Simulation summary

compound & case & method & remark & lower limit of log10 of the uptake rate on Ru(0001) over that on Si2N2O (150 °C) & upper limit of log10 of the uptake rate on Ru(0001) over that on Si2N2O (150 °C) \\
\hline
bare Ru(0001) versus amorphous Si2N2O with 1.7 NH2, 3.4 OH and 3.4 NH per nm² & initial uptake of bis(cyclopentadienyl)ruthenium with no inhibitor, partial pressure of the precursor: 10 Pa & transition-state theory on rev-vdW-DF2//r²SCAN+rVV10 (no better than guessing on published processes) & this method missed its lab check on sticking probabilities; first steps on ideal surfaces, not a film's selectivity; one patch of a glass that a learned potential made; the limits are for a further step that takes 1 s or no time; the slab has a lower form; this approach missed its lab check on selectivity; uptake on Ru(0001) may be too high & 21.5 & 25.2 \\